Computed values

LDA on r2SCAN+rVV10 geometries run on (0001)-oriented wurtzite Al0.67Sc0.33N between shorted (111)-oriented platinum electrodes, 8 cation planes thick, ordered alloy with zigzag chains of the rarer cation, fcc Pt strained to fit the film, abrupt single-domain model, with Sc in place of all the outermost cations at its top interface, at the bottom electrode (remark: the same calculation in r2SCAN+rVV10 missed its lab check; a band edge may be pinned at the Fermi level; includes any change in the interface's bonding) finished: change in electron Schottky barrier height on polarization reversal (P away from minus toward the electrode) = -0.12 eV
TASK on r2SCAN+rVV10 geometries run on a shorted capacitor of polar (Pca21) Hf0.5Zr0.5O2 (001) between Al(111) electrodes, 8 cation planes thick, ordered alloy, fcc Al strained to fit the film, abrupt single-domain model, polarization counted from cubic fluorite (remark: the same calculation in r2SCAN+rVV10 missed its lab check; the electrode is strained by up to 6.9%; includes any change in the interface's bonding) finished: change in electron Schottky barrier height on polarization reversal (P away from minus toward the electrode) = -0.24 eV
r2SCAN+rVV10 run on shorted metal-ferroelectric-metal structure of Pca2_1 HfO2(001) with Zr-terminated ZrN(111) as top and bottom electrodes, NaCl-type ZrN strained onto a film of 8 cation planes, sharp-interface monodomain model, polarization relative to the cubic CaF₂-type structure (remark: this method missed its lab check; the electrode is strained by up to 6.9%; includes any change in the interface's bonding) finished: change in electron Schottky barrier height on polarization reversal (P away from minus toward the electrode) = 0.49 eV, effective screening length of the metal–ferroelectric interface = 0.044 Å
LDA on r2SCAN+rVV10 geometries run on (0001)-oriented wurtzite-type Al0.67Sc0.33N between Ru(0001) electrodes at zero bias, 8 cation planes thick, ordered alloy with zigzag chains of the rarer cation, hcp Ru strained to fit the film, abrupt single-domain model, with 1/3 N added for each outermost cation at its top interface, at the bottom electrode (remark: the same calculation in r2SCAN+rVV10 missed its lab check; includes any change in the interface's bonding) finished: change in electron Schottky barrier height on polarization reversal (P away from minus toward the electrode) = -0.27 eV